Hg4MgSe4Te in I-4m2 was studied in SevenNet-0+D3(BJ) (machine-learned potential), where its volume equals 29.9 Å³/atom.
Within r2SCAN+D3(BJ), Ti9Zn3C2N in P-3m1 is found to have a computed VBM–CBM gap of 0.00 eV.